Simulation summary

the reaction Ir(CH2CHCH2)(CO)* → Ir(CO)* + CH2CHCH2* on Ir(100) by optB88-vdW//rev-vdW-DF2 (remark: the same calculation in rev-vdW-DF2 missed its lab check) -> intrinsic activation energy of the surface step, from the adsorbed reactant 0.31 eV
the reaction Ru(tmm)(CO)3* → Ru(CO)3* + tmm* on Ru(10-15) precovered with 11.8 H per nm², 1.69 nm² cell, tmm: trimethylenemethane by rev-vdW-DF2 (remark: this method missed its lab check on clean surfaces' barriers; a ligand is bound by another atom than usual) -> intrinsic activation energy of the surface step, from the adsorbed reactant 0.80 eV